DFT results

At the r2SCAN-D4/SMD//B3LYP-D4 level, the reaction between H$_3$PO$_4$ and SiF(OH)(OSiH$_3$)$_2$ in aqueous solution giving SiF(OH)(OSiH$_3$)(OP(O)(OH)$_2$) and SiH$_3$(OH) (undissociated molecules at 1 mol/L in pure water, no explicit solvent) (remark: checked against only a few measurements) shows a Gibbs energy of reaction at 25 °C of 15.4 kJ/mol.

According to r2SCAN-D4/SMD//B3LYP-D4, the formation of SiHF(OH)(GeH$_3$) and H$_2$ from SiH$_2$F(GeH$_3$) and H$_2$O in aqueous solution (undissociated molecules at 1 mol/L in pure water, no explicit solvent) (remark: checked against only a few measurements) has a Gibbs energy of reaction at 25 °C of -87.5 kJ/mol.